{"formula": "La₂CoNiSe₆", "sg": "R3̄", "xc": "AM05", "enthalpy of formation [eV/atom]": -1.04}
{"formula": "BeZnTe₂", "sg": "Pmc2₁", "xc": "optB88-vdW", "directional harmonic mean hole mass ⟨1/mh*⟩⁻¹ [m_0]": 0.323}